hafnium zirconium oxide HfZr$_{3}$O$_{8}$ (P$\bar{4}$m2, no. 115), +1% uniaxial strain along [110] | PBEsol | mean transverse normal strain -0.193 %
Na2TaNbO6 (P4/mmm), +3.6% uniaxial strain along [110] | LDA | mean transverse normal strain -1.077 %
magnesium zinc oxide MgZnO$_{2}$ (P3m1, no. 156), -3% uniaxial strain along [0001] | PBEsol | mean transverse normal strain 1.002 %
Al8P2As3Sb3 (P3m1), -2.4% uniaxial strain along [0001] | r²SCAN | mean transverse normal strain 0.493 %
alpha-silicon nitride, -0.5% uniaxial strain along [11-20] | PBEsol | mean transverse normal strain 0.125 %
BaSnF4 (P4/nmm), +2% uniaxial strain along [110] | PBE+D3(BJ) | mean transverse normal strain -0.819 %
tungsten molybdenum nitride WMo$_{2}$N$_{3}$ (P$\bar{3}$m1, no. 164), -1% uniaxial strain along [0001] | r²SCAN | mean transverse normal strain 0.289 %
TiVO4 (I-4m2), +3.6% uniaxial strain along [001] | PBE | mean transverse normal strain -1.054 %
CuInSe2 (R3m), -1% uniaxial strain along [11-20] | PBEsol | mean transverse normal strain 0.347 %
intermetallic Co$_{3}$PtNi$_{3}$ (R3m, no. 160), +1% uniaxial strain along [0001] | PBEsol | mean transverse normal strain -0.208 %
MgCr4S8 (R3m), +4.5% uniaxial strain along [11-20] | PBE | mean transverse normal strain -1.277 %
magnesium zinc oxide Mg$_{3}$Zn$_{2}$O$_{5}$ (R$\bar{3}$m, no. 166), -1.5% uniaxial strain along [0001] | PBEsol | mean transverse normal strain 0.341 %